DFT results

crystal & symmetry & case & method & calculated lowest direct bandgap [eV] & experiment \\
\hline
Sn₃Si₃N₈ & P6̄, no. 174 & - & GLLB-SC & 3.006 & - \\
BaTiO₃ & Amm2, no. 38 & -4.5% (010) biaxial strain, out-of-plane dimension fixed & GW (G₀W₀@PBE) & 4.027 & unstrained BaTiO3 (tetragonal, P4mm): smallest direct gap 3.05 eV (single crystal, 298 K, from k^2 extrapolation, optical absorption edge) \\